First-principles data

[r2SCAN molecular dynamics] HfO2, recoiling Hf atom, monoclinic baddeleyite structure, axes a < b < c, β = 99°, bonded to 7 O, 192-atom cell at 0 K, kicked along [-0.66 0.46 -1], 10° from pointing at a bonded neighbour, on a line that passes 0.4 Å from the O atom 2.2 Å ahead, one trajectory after a recoil of 61.6 eV: residual Hf vacancy count = 1, residual O vacancy count = 1, number of displaced atoms remaining (interstitial, off-site or antisite) = 3, number of atoms relocated to another lattice site of their own species = 2, final distance of the primary recoil atom from its original lattice site = 4.9 Å